First-principles data

- inward migration of N at the Si-terminated t-MoSi2(112) surface, N areal density 1.2 nm⁻², initial state: most stable surface site, final state: most stable subsurface site no deeper than 2.15 Å: BEEF-vdW on rescaled rev-vdW-DF2 geometries (remark: not checked against measurements) effective barrier for the overall process, ZPE not included 2.27 eV
- Si(100)-(2×1), with one H on each dimer atom, band of the Si-H stretch of SiH bonded to three Si (one mode per cell) at the reacting site before the step Si-H* + BCl3 → Si-BCl2* + HCl, 1.2 nm² cell: DFT (PBEsol) (remark: not checked against measurements; rough, from few k-points) in-plane IR intensity per cell (x + y) 19 km/mol
- N on O's site in amorphous In-Ga-Zn oxide (In:Ga:Zn = 10:1:1), at an O site originally bonded to Ga at 1.84 Å, Ga at 1.86 Å, Zn at 1.94 Å: DD-PBE0 (remark: a learned potential made the glass; not checked against measurements, and a related check on crystals missed; one site in one model; includes a lasting rearrangement of the glass) (1+/1-) transition level below the conduction band 0.29 eV, (1+/1-) transition level above the valence band 2.52 eV
- β-Si3N4(0001) with surface densities of 6.0 nm⁻² for NH2 and 6.0 nm⁻² for NH, band of the Si-N stretch of NH2 bonded to Si (mixed with the motion of the slab's own bonds; bend of NH bonded to two Si; one mode per cell) at the reacting site after the step N-HfCl3* + NH3 → N-HfCl2(NH2)* + HCl (earlier: HfCl4 binds at N-H and loses Cl as HCl), 1.5 nm² supercell: DFT (PBEsol) (remark: the product may have lower forms) avg. bond length (stretching bonds) 1.745 Å